Re2HgGa (P4/mmm) by PET-OMat-S (machine-learned potential) => atomic volume 17 A^3/atom
TaWN$_{2}$ (P3m1, no. 156), keeping the TaNbN$_{2}$ lattice by DFT-PBE => mean NN distance 1.982 angstrom, average distance from the W site to its 4 nearest neighbors 2.070 angstrom